Computed values

Calculations on an adatom of Re on free-standing monolayer 2H-MoS2 with HSE06 hybrid DFT (remark: the same atoms are lower as another defect; a hybrid suits the metal reservoir poorly; not checked against measurements) yield an E_f^0 referenced to hcp rhenium of 5.86 eV.
With rev-vdW-DF2, we obtain for free-standing 1T-HfS2 monolayer with In at the S site (remark: depends on the cell's size; not checked against measurements) an E_f^0 referenced to solid indium and α-sulfur of 3.49 eV.